First-principles data

1. SiO2 on Si(110) (model 2), Si atom (bonded to 4 O at 1.61 to 1.63 Å; 0.4 Å into the amorphous SiO2 from the interface) in a stack: HSE06 ΔSCF (remark: atoms' shifts narrowly missed their lab check; one small model of the interface; the frozen core made Si's shifts 12% too large in test molecules; includes this model's interface dipole) ΔBE(Si 2p) vs. the mean in the Si interior 3.63 eV
2. diamond cubic Si, sodium-germanium pair (Na(i)–Ge(Si)), charge +1, atom: Si with 3 Si at 2.35 to 2.43 Å, 1 Ge at 2.48 Å and 1 Na at 2.79 Å, 2.5 Å from the defect: PBEsol ΔSCF on r2SCAN geometries (remark: such values missed their lab check; one k-point can split like atoms by about 0.3 eV; the frozen core may make Si's shifts 10 to 20% too large) EB(Si 2p) − EB(Si 2p, perfect crystal) 0.38 eV
3. N-incorporated SiO2 on the polar surfaces of 4H-SiC, Si atom (bonded to 2 O at 1.59 to 1.62 Å and 2 N at 1.77 Å; 1.6 Å into the amorphous SiO2 from the interface at the Si face (0001) of 4H-SiC) in a stack: HSE06 ΔSCF (remark: atoms' shifts narrowly missed their lab check; one small model of the interface; the frozen core made Si's shifts 12% too large in test molecules; includes this model's interface dipole) core-level shift (CLS) of Si 2p from its mean binding energy at interior sites of the 4H-SiC 1.77 eV